At the r2SCAN level, YAcO2Cl2 (Pmc21, no. 26) shows a formation energy of -3.46 eV per atom.

According to PBE, unrelaxed, MnGaO2(OH)2 (Fdd2) has a mean altermagnetic splitting in PBE of 0.084 eV, a largest altermagnetic splitting in PBE of 0.23 eV and a largest site moment in PBE of 3.13 μB.